Simulation summary

glassy 59.4SrO-26.7Al₂O₃-5.3Y₂O₃-8.6SiO₂ (mol%) | r²SCAN (remark: a learned potential made the glass) | formation energy: -3.214 eV/atom
glassy Si₀.₈La₀.₂O₁.₄₇₈N₀.₂₈₁ | r²SCAN (remark: a learned potential made the glass) | formation energy: -2.733 eV/atom